Computed values

When HgBaKSb (#131) is calculated with MACE-MPA-0+D3(BJ) (machine-learned potential), the volume is 35 Å³ per atom. When LiNbO2 (P63/mmc) (-3.6% uniaxial strain along [11-20]) is calculated with r²SCAN, the computed smallest direct gap is 1.616 eV. When CdAgY2 (#123) (+3.6% equibiaxial strain in (001), other strain components zero) is calculated with r²SCAN, the mean distance to the nearest neighbour is 3.243 Å, the shortest distance from Cd to its first shell of neighbours is 3.307 Å and the longest distance from Cd to its first shell of neighbours is 3.794 Å. When ordered In0.6Al0.4P0.2Sb0.8 (#8) is calculated with PBEsol (remark: doubtful: the gap is so narrow that the bands may be inverted), the mean electron mass is 0.03 electron masses. When ordered ZnPbS0.5SeTe0.5 (#38) is calculated with LDA (remark: doubtful), the hole mass (harmonic mean over directions) is 0.466 m_e. We ran B1WC on ZrFeBiSrO6 (#146) (remark: not the ground state) and found that its net moment is 0.5 μB per atom. We ran HSEsol on CsAcS2 (P63/mmc) and found that its computed band gap is 3.6 eV. When MnCuCo4Sn2 (P4/mmm) is calculated with PBEsol+DMFT, the largest lasting moment of a d shell in the paramagnet is 3.295 μB and the largest instantaneous moment of a d shell is 3.496 μB. When AgMg2Br5 (#63) is calculated with r2SCAN+D3(BJ), the energy of formation is -1.5 eV per atom. When FeMn2Ba3O9 (#156) ((0001) in-plane biaxial strain of -0.75%) is calculated with r²SCAN, the net moment is 0.3 μB per atom. We ran r²SCAN on MoTaCr2C4 (#10) and found that its density is 8.962 g/cm³, its mean distance to the nearest neighbour is 2.132 Å, its lattice constant a is 5.157 Å, its lattice constant b is 3.077 Å, its lattice constant c is 5.338 Å and its β of the conventional cell is 110.2 °. When Nb3Ta3HfC7 (#160) is calculated with PBEsol, the energy of formation is -0.7 eV per atom.